- clean (0001) facet of Ru, reaction [C4H9S]* + Si(OH)(OtBu)3 → OH* + [C4H9S]Si(OtBu)3 (Si(OH)(OtBu)3 = tris(tert-butoxy)(hydroxy)silane) at a full inhibitor layer of butanethiol (bound by BuSH → C4H9S* + ½ H2; 5.7 per nm²), surface cell area 1.57 nm², p = 10 Pa: transition-state theory on rev-vdW-DF2//r2SCAN+rVV10 (remark: not checked against measurements; a surface atom is drawn up, over an unknown barrier; an inhibitor lifts off the surface, over an unknown barrier; from a constrained structure, not a true saddle; its electronic state is in doubt; with estimated vibrations) log10 of the forward rate constant from the adsorbed state (s⁻¹) at 250 °C -63.6
- bare W(110), reaction [C6H5N]H* + SiH3(NSi2H6) → [C6H5N]SiH3* + disilazane at a full inhibitor layer of aniline (bound by aniline → C6H6N* + ½ H2; 2.7 per nm²), 1.48 nm² cell, gas at 10 Pa: transition-state theory on rev-vdW-DF2//r2SCAN+rVV10 (remark: not checked against measurements; from a constrained structure, not a true saddle; with estimated vibrations) log10 of the forward rate constant from the adsorbed state (s⁻¹) at 250 °C 4.5